Simulation summary

K8Bi3Ta5O24 (R-3m) by G₀W₀@r²SCAN → Nv*K* (electrons, G_0W_0) 0.9, G₀W₀ conduction-band effective mass in the light-mass direction 0.66 m_e, me* (G0W0, heaviest direction) 0.82 m_e, assured electron complexity factor (G0W0) 0.9, assured DOS mass md* for electrons from G₀W₀ 0.65 m_e